Crystal	Symmetry	Case	Functional	Remark	Result
GaPtLaAg2	I4mm	-	GGA-PBEsol	-	density 10.25 g/cm³; mean distance to the nearest neighbour 2.635 Å; lattice constant a 4.054 Å; lattice constant c 12.21 Å; mean distance from the Ag site to its 8 nearest neighbours 2.796 Å
Ca3AlGa2Si2NbO14	C2	-	r²SCAN	-	computed band gap 4.30 eV
ZrSi2-type HfSi2	-	-	r²SCAN	without LO-TO splitting	highest zone-center phonon 456 cm⁻¹
NaLaSe2	P-3m1	-	GW (G₀W₀@HSE06)	-	computed smallest direct gap 3.834 eV
RbAsCl3F	P1	under biaxial strain of -4.5% in the (001) plane, other dimensions fixed	GGA-PBEsol	-	static dielectric constant 7.7
SiSn	R-3m	+1% uniaxial strain along [0001], other dimensions held	LDA	-	density of states within about 0.2 eV of the Fermi level 0.232 states/eV per atom; mean Fermi velocity 4.737 10⁵ m/s
GaNa4Br5	I4/m	-	HSE	-	formation energy -1.51 eV per atom
AlZnSc2	Fm-3m	-	GGA-PBEsol	-	electron-phonon coupling constant λ 0.190; electrons' mean free path at 300 K 7.680 nm
Zn3CaSeTe3	R3m	at 6 GPa	GGA-PBEsol	without LO-TO splitting	highest zone-center phonon 270 cm⁻¹
PbCsSe3	P-1	-	PET-MAD-S 1.6+D3(BJ) (machine-learned potential)	-	bulk modulus 15 GPa
RuTi5	Cmmm	-	CHGNet 0.3.0 (machine-learned potential)	doubtful: it relaxed to a cell whose proportions differ from the given one's by over 8%	volume 16.4 Å³ per atom
La3N2S	P-3m1	-	GGA-PBEsol	-	bulk modulus 114 GPa
Al2GaScN4	P3m1	uniaxially strained by +0.5% along [0001]	PET-OMat-S (machine-learned potential)	-	energy relative to the unstrained cell 0.205 meV/atom; uniaxial stress, positive in tension 1.163 GPa
PbTa2O6	P4/mmm	+0.75% uniaxial strain along [001]	GGA-PBEsol	without LO-TO splitting	highest zone-center phonon 854 cm⁻¹
Cd3BeTe2Se2	Cmm2	-	MS2	-	electron effective mass 0.13 electron masses
infinite-layer SrCuO2	P4/mmm	+3.6% uniaxial strain along [110]	PBEsol+DMFT	-	largest lasting moment of a d shell in the paramagnet 0.119 μB; largest instantaneous moment of a d shell 0.721 μB; mass enhancement of the quasiparticles 1.405
BaCdCu2O4	Cmmm	-	r²SCAN	-	volume 15.9 Å³ per atom
ZnVSc2	P4/mmm	-	GGA-PBEsol	not the ground state; doubtful	lowest optical phonon at the zone centre (negative if imaginary) 138.8 cm⁻¹
Ta2W4Mo	R-3m	+1.6% uniaxial strain along [0001]	r²SCAN	-	lowest optical phonon at the zone centre (negative if imaginary) 131.3 cm⁻¹
PdNiCa2	Immm	-	LDA	-	volume 18.7 Å³ per atom
TlSeS	P2_1/c	-	MS-B86bl	-	formation energy 0.04 eV per atom
AlGa2InN2Sb2	Pm	-	r²SCAN	-	density of states within about 0.2 eV of the Fermi level 0.274 states/eV per atom
NaLi2P	Fm-3m	-	GGA-PBEsol	-	lowest optical phonon at the zone centre (negative if imaginary) 192.4 cm⁻¹; mean electronic relative permittivity 6.949; long-wavelength refractive index (mean over directions) 2.636; birefringence (extraordinary less ordinary index) 0.000
AlAgIrNb	F-43m	-	optB88-vdW	-	volume 16.3 Å³ per atom